DFT results

Amm2 BaTiO3(100) on I-42d CdSnP2(100)
functional: r2SCAN+rVV10 with HSE06 band edges
valence band offset Ev(BaTiO3) − Ev(CdSnP2): -2.49 eV
conduction band offset Ec(BaTiO3) − Ec(CdSnP2): -0.170 eV

film of LiO(0001) on BaCO3(001)
functional: r2SCAN+rVV10
work of separation: 1.36 J/m2
minimum distance across the interface d_min: 1.77 Å
interfacial dipole shift: 0.0347 eV

Ga0.1875In0.8125P–GaAs heterointerface (substrate: In0.25Al0.75As(001))
functional: HSE06 with spin–orbit coupling
conduction band offset Ec(GaAs) − Ec(In0.8125Ga0.1875P): -0.0425 eV
valence band offset Ev(In0.8125Ga0.1875P) − Ev(GaAs): -0.497 eV
calculated band gap of Ga0.1875In0.8125P: 1.54 eV
calculated band gap of GaAs: 0.997 eV

film of Hf3Te2(001) on 4H SiC(11-20)
functional: r2SCAN+rVV10
minimum distance across the interface d_min: 2.82 Å
interfacial dipole shift: -1.32 eV

interface between Pb(001) and C-terminated W2C(110)
functional: r2SCAN+rVV10
work of separation: 1.38 J/m2
wetting angle: 0 degrees
interfacial distance: 2.23 Å

film of TiSi2(021) (Cmcm) on GaP(110)
functional: r2SCAN+rVV10
remark: this method failed a lab check: work of separation
work of separation: 1.35 J/m2

Pn-3m Ag2O(110) on F-43m GaAs(110)
functional: r2SCAN+rVV10
work of separation: 1.54 J/m2
minimum distance across the interface d_min: 1.85 Å
interfacial dipole shift: -0.497 eV

Pnma IrGe(001) on I4/mmm KAgO(110), fit 2
functional: r2SCAN+rVV10
minimum distance across the interface d_min: 1.79 Å
interfacial dipole shift: 2.91 eV

Hf3 O8 Sn1 (space group No. 3), partner: Ag(001), face: (0 0 1)
functional: r2SCAN
W_adh with Ag(001) (DFT, r²SCAN): 0.68 J/m2
adhesion-to-cohesion ratio for contact with silver (001) at the r²SCAN level: 0.34

film of Fe(110) on Fe3Al(110)
functional: r2SCAN+rVV10
work of separation: 5.40 J/m2
minimum distance across the interface d_min: 2.41 Å
contact potential difference (CPD): 0.144 eV

film of Rb2PtC2(10-10) on Sb2TeSe2(0001)
functional: r2SCAN+rVV10
work of separation: 0.356 J/m2
minimum distance across the interface d_min: 3.65 Å

β-Al0.5Ga1.5O3/β-Al1.25In0.5Ga0.25O3 on β-Ga2O3(010)
functional: a dielectric-dependent hybrid with spin–orbit coupling
conduction band offset Ec(β-Al1.25In0.5Ga0.25O3) − Ec(β-Al0.5Ga1.5O3): -0.0629 eV
calculated band gap of β-Al0.5Ga1.5O3: 5.44 eV
calculated band gap of β-Al1.25In0.5Ga0.25O3: 5.59 eV

Ccce AuSn4(010) on P4mm BaTiO3(100)
functional: r2SCAN+rVV10
minimum distance across the interface d_min: 2.10 Å
interfacial dipole shift: -0.132 eV

Cu2 S2 Sr1 (space group No. 141)
functional: r2SCAN
net magnetization: 0.00 Bohr magnetons per atom

film of Co2MnGe(100) on monoclinic Al2O3(100)
functional: r2SCAN+rVV10
remark: this method failed a lab check: work of separation
work of separation: 1.52 J/m2

film of PbS(111) on InSe(0001) (P63/mmc)
functional: r2SCAN+rVV10
work of separation: 0.248 J/m2
minimum distance across the interface d_min: 3.59 Å
interfacial dipole shift: -0.397 eV

film of FeNi3(100) on Ca4Bi2O(001)
functional: r2SCAN+rVV10
minimum distance across the interface d_min: 2.84 Å
interfacial dipole shift: 2.22 eV

interface between CoAl(110) and baddeleyite-type HfO2(−111)
functional: r2SCAN+rVV10
remark: this method failed a lab check: a work of adhesion's change between two substrates
work of separation: 1.30 J/m2
work of adhesion (limited to the metal's work of cohesion): 1.30 J/m2
wetting angle: 121 degrees

film of InF3(0001) on Si(111)
functional: r2SCAN+rVV10
minimum distance across the interface d_min: 1.61 Å

Immm RbO(001) on R-3m SrZrN2(10-14)
functional: r2SCAN+rVV10
work of separation: 0.231 J/m2
minimum distance across the interface d_min: 3.29 Å
interfacial dipole shift: -0.961 eV

film of MgAu(100) on GeAsSe(001)
functional: r2SCAN+rVV10
minimum distance across the interface d_min: 2.56 Å
interfacial dipole shift: -1.13 eV

monolayer SnSb2Te4 stacked on monolayer GaSe
functional: r2SCAN+rVV10
areal binding energy: 13.2 meV Å⁻²
interlayer distance: 3.56 Å
dipole-induced potential step at the interface: 0.0131 eV

film of La2Zr2O7(110) on NaCl(110)
functional: r2SCAN+rVV10
work of separation: 0.543 J/m2
minimum distance across the interface d_min: 2.29 Å
interfacial dipole shift: -0.270 eV

1L-BiOCl/Pd(111) interface
functional: r2SCAN+rVV10 with HSE06 band edges
remark: this method failed a lab check: a barrier's change between two contacts, against spectra
Schottky barrier to the valence band: 3.46 eV

Cmcm Ta3N5(001) on Fm-3m RbF(100)
functional: r2SCAN+rVV10 with HSE06 band edges
valence band offset Ev(Ta3N5) − Ev(RbF): 4.53 eV
conduction band offset Ec(Ta3N5) − Ec(RbF): -0.978 eV

P-421m BaTe3(001) on I-42d AgAlS2(101)
functional: r2SCAN+rVV10 with HSE06 band edges
valence band offset Ev(BaTe3) − Ev(AgAlS2): 0.528 eV
conduction band offset Ec(BaTe3) − Ec(AgAlS2): -1.28 eV

KLaS2(10-14)/MoSe2(0001) junction, fit 2
functional: r2SCAN+rVV10 with HSE06 band edges
valence band offset Ev(KLaS2) − Ev(MoSe2): -0.275 eV
conduction band offset Ec(KLaS2) − Ec(MoSe2): 1.77 eV

film of Ag2GeS3(010) on WSe2(0001)
functional: r2SCAN+rVV10
work of separation: 0.304 J/m2
minimum distance across the interface d_min: 3.25 Å
interfacial dipole shift: 0.141 eV

MgF2(100)/PbS(100) junction
functional: r2SCAN+rVV10 with HSE06 band edges
valence band offset Ev(MgF2) − Ev(PbS): -7.10 eV
conduction band offset Ec(MgF2) − Ec(PbS): 2.09 eV

TaSe3(10-1) on As2Te3(100)
functional: r2SCAN+rVV10 with HSE06 band edges
remark: this method failed a lab check: a barrier's change between two metals on one substrate
Schottky barrier to the conduction band: 0.577 eV
Schottky barrier to the valence band: 0.0886 eV

film of ScAl3(110) on MgH2(110), fit 4
functional: r2SCAN+rVV10
remark: this method failed a lab check: work of separation
work of separation: 1.02 J/m2

film of cubic GaN(110) on BaBiO3(111)
functional: r2SCAN+rVV10
work of separation: 1.56 J/m2
minimum distance across the interface d_min: 1.89 Å
interfacial dipole shift: 1.34 eV